Relaxed structures from a DFT study of an ordered monolayer of the alcohol C8H18O (R-OH → RO* + H*, R = octyl, H* on a surface anion) on bare β-Ga2O3(010)

They can include metastable forms, forms that only their symmetry keeps from distorting, and reference structures, such as a clean host or a free molecule. Many lattices were held, and may come from another functional. Learned potentials proposed many of the starting structures, and made any amorphous part.

A slab (8 C, 24 Ga, 18 H and 37 O atoms), relaxed in rev-vdW-DF2 with the first 20 atoms held:
87
Lattice="2.8843 11.8541 0 -5.7975 0 0 0 0 36" pbc="T T F"
O -4.342 0.069 1.014
O -4.298 3.641 1.036
O -1.664 3.983 1
O -1.263 7.878 1
O 1.372 8.219 1.035
O 1.416 11.791 1.014
Ga -4.383 1.8 1.404
Ga -0.049 4.481 1.366
Ga -2.877 7.38 1.366
Ga 1.456 10.06 1.404
Ga -1.458 0.983 2.488
Ga -2.792 4.064 2.47
Ga -0.135 7.796 2.471
Ga -1.469 10.877 2.488
O 0.099 5.854 2.574
O -3.025 6.006 2.574
O 0.068 2.008 2.723
O -2.979 2.07 2.684
O 0.053 9.79 2.684
O -2.995 9.852 2.723
O -1.488 0.002 4.127
O -1.62 4.1 4.087
O -1.316 7.772 4.11
O -1.418 11.835 4.141
O -4.239 3.903 4.155
Ga 0.005 4.956 4.225
Ga -2.945 6.92 4.241
O 1.294 7.96 4.163
Ga -4.501 1.899 4.275
Ga 1.57 9.936 4.263
Ga -2.794 4.029 5.591
Ga -1.531 1.029 5.666
O -3.082 2.078 5.681
Ga -0.188 7.845 5.66
O -2.929 9.844 5.711
O 0.171 9.753 5.728
Ga -1.356 10.835 5.698
O 0.051 1.966 5.753
O 0.048 5.946 5.78
O -2.977 5.958 5.822
O -1.582 3.895 7.127
O -4.314 0.028 7.221
O 1.261 11.786 7.169
Ga -4.621 1.904 7.337
O -4.372 3.814 7.251
O -1.321 7.914 7.304
Ga 1.86 9.951 7.298
Ga -0.073 4.943 7.367
O 1.392 8.064 7.434
Ga -2.89 6.888 7.483
Ga -2.887 4.033 8.496
Ga -0.047 7.615 8.703
Ga -1.833 0.82 8.816
O -3.088 2.197 8.807
O -2.904 5.782 8.942
O 0.029 5.831 8.924
O -0.012 1.306 9.023
O -3.159 10.147 8.979
Ga -1.955 11.493 9
O -0.19 11.472 9.744
H 0.036 10.467 9.828
O -0.078 8.906 10.001
H -1.646 6.928 10.971
H 0.92 6.554 11.07
H -0.594 4.695 11.322
H -3.103 4.929 11.286
C 0.506 8.651 11.311
H 1.573 8.939 11.271
H -4.51 2.775 11.385
H -2.041 2.624 11.626
C 0.363 7.209 11.767
C -1.079 6.708 11.894
H -3.567 0.501 12.039
H -0.017 9.334 12.007
C -1.142 5.199 12.141
C -2.566 4.647 12.213
C -4.072 2.595 12.385
C -2.639 3.131 12.412
H -5.217 0.754 12.661
C -4.175 1.109 12.727
H 0.881 7.12 12.741
H -1.591 7.252 12.712
H -3.117 5.143 13.035
H -4.685 3.179 13.096
H -0.602 4.951 13.076
H -2.159 2.862 13.373
H -3.821 0.912 13.752

A slab (8 C, 24 Ga, 18 H and 37 O atoms), relaxed in rev-vdW-DF2 with the first 20 atoms held:
87
Lattice="2.8843 11.8541 0 -5.7975 0 0 0 0 36" pbc="T T F"
O -4.342 0.069 1.014
O -4.298 3.641 1.036
O -1.664 3.983 1
O -1.263 7.878 1
O 1.372 8.219 1.035
O 1.416 11.791 1.014
Ga -4.383 1.8 1.404
Ga -0.049 4.481 1.366
Ga -2.877 7.38 1.366
Ga 1.456 10.06 1.404
Ga -1.458 0.983 2.488
Ga -2.792 4.064 2.47
Ga -0.135 7.796 2.471
Ga -1.469 10.877 2.488
O 0.099 5.854 2.574
O -3.025 6.006 2.574
O 0.068 2.008 2.723
O -2.979 2.07 2.684
O 0.053 9.79 2.684
O -2.995 9.852 2.723
O -1.499 0.021 4.145
O -1.613 4.068 4.071
O -1.336 7.812 4.07
O -1.434 11.828 4.15
O -4.247 3.871 4.152
Ga 0.004 4.928 4.221
Ga -2.947 6.926 4.217
O 1.299 7.993 4.152
Ga -4.498 1.886 4.314
Ga 1.568 9.976 4.269
Ga -2.795 3.984 5.574
Ga -0.161 7.855 5.568
Ga -1.521 1.001 5.724
O -3.046 2.06 5.681
O -2.989 5.906 5.739
O 0.025 5.95 5.747
O 0.124 9.811 5.738
Ga -1.431 10.885 5.738
O 0.105 1.856 5.843
O -3.034 9.97 5.795
O -1.597 3.957 7.132
O -1.37 7.921 7.125
O -4.402 3.855 7.214
O 1.427 7.993 7.196
O -1.619 -0.001 7.341
Ga 1.598 9.958 7.328
Ga -0.079 4.99 7.372
Ga -2.88 6.861 7.354
O -1.409 11.843 7.361
Ga -4.746 1.911 7.567
Ga -0.032 7.722 8.443
Ga -2.941 4.134 8.455
Ga -1.747 1.15 8.842
O 0.218 9.524 8.848
O -3.161 2.344 8.854
O -2.933 5.881 8.898
O -0.017 5.994 8.906
O -2.829 10.006 8.885
Ga -1.113 10.817 8.868
O -0.088 1.786 9.056
H -3.3 9.825 9.723
O 0.01 11.85 10.053
H -5.414 0.177 10.955
H -4.028 5.696 11.09
H -2.678 7.823 11.073
H -1.213 9.762 11.145
H -3.505 1.657 11.152
C -3.355 0.577 11.303
H -0.717 5.686 11.395
H 0.64 7.898 11.428
H 1.967 10.074 11.475
C -1.779 11.789 11.734
C -1.72 10.277 11.987
H -2.559 0.411 12.052
H -0.001 4.225 12.1
C 1.335 5.952 12.072
C -3.097 8.113 12.058
C -0.053 5.322 12.196
C 1.315 7.477 12.201
C -3.1 9.639 12.193
H -5.01 0.454 12.647
H -3.786 5.538 12.844
H -2.412 7.68 12.811
H -1.073 10.067 12.859
H -0.517 5.556 13.17
H 0.873 7.766 13.176
H 2.304 9.927 13.187
